Computed values

According to r2SCAN with the RPA's correction, the neutral aluminum vacancy in Os2VAl (Fm-3m) has a RPA-corrected E_f(V_Al) of 4.14 eV.
At the r2SCAN with the RPA's correction level, the neutral aluminum vacancy in Mo2AlC MAX phase shows a RPA-corrected E_f(V_Al) of 2.19 eV.